compound, symmetry, case, functional, remark, result
BaSrAl2, #63, -, HSE, -, density of states within about 0.2 eV of the Fermi energy 0.346 states/eV per atom
Cu2HfS3, #11, "(010) face, 7.3 Å film", r2SCAN+D3(BJ), -, ionization energy 5.33 eV
La3GaO, #166, "S(O), 1 in 7", HSE, -, energy of substitution 2.81 eV
Ti2SiAs3, P-4m2, "Ta substituting for Ti, 1 in 8", mBEEF, -, density of states within about 0.4 eV of the Fermi energy 0.319 states/eV per atom
ZnGa2O4, I41/amd, "Pd substituting for Ga, 1 in 8", r²SCAN, -, unit cell dimension a 5.964 Å; length of lattice vector c 8.308 Å; mean dopant–neighbour distance over the 6 closest atoms 2.093 Å; change in cell volume per atom 1.577 %
Ti2TaNbAl10Hg2, Pmm2, far pair, mBEEF, -, density of states within about 0.4 eV of the Fermi energy 0.488 states/eV per atom
Cr3Fe3GeAs2, #157, "Mn(Fe), 1 in 9", r²SCAN, doubtful: it includes the strain energy of another functional's geometry, energy of substitution -0.05 eV
La2IrPd, Fm-3m, -, HSE, -, density of states within about 0.4 eV of the Fermi energy 0.488 states/eV per atom